compound; case; functional; remark; total net spin on molybdenum atoms [electrons]; total net spin on oxygen atoms [electrons]; total net spin on strontium atoms [electrons]; total net spin on titanium atoms [electrons]
antiferrodistortive SrTiO₃; Ti-site Mo, charge +1, spin 1/2, about C1 symmetry; r2SCAN on HSE06 geometries; some of the distortion may be the host's own; 0.61; 0.17; 0.01; 0.21